Within HSE06, NbV3O10 (P1, triclinic) (remark: doubtful: it relaxed to a cell whose proportions differ from the given one's by over 8%) is found to have a ΔH_mix relative to Nb2O5 (C2/m) and V2O5 (C2/m) of 29.57 meV per atom.